Simulation summary

a-InGaZnO4 (cooling rate 3 K/ps), O atom (neighbours Ga at 1.87 Å (which has 4 O), Zn at 1.98 Å (4 O), In at 2.14 Å (5 O), Ga at 2.20 Å (5 O); 2.88 Å from the defect) at an O vacancy with one H 2.5 Å away (charge 0; as H on metal; the missing O was bonded to 3 In; the metals nearest to the vacant site are In at 2.1 Å, In at 2.1 Å, In at 2.2 Å, Zn at 2.9 Å and Ga at 3.5 Å) by HSE06 on r2SCAN geometries (remark: not checked against measurements; a learned potential made the glass; it may ionize in a larger cell; this form is never the stable one in HSE06) → ¹⁷O Fermi contact term -41.9 MHz, smallest-magnitude principal value of the ¹⁷O hyperfine tensor -36.2 MHz, principal ¹⁷O hyperfine coupling constant of intermediate magnitude -36.5 MHz, ¹⁷O hyperfine tensor eigenvalue of greatest magnitude -52.9 MHz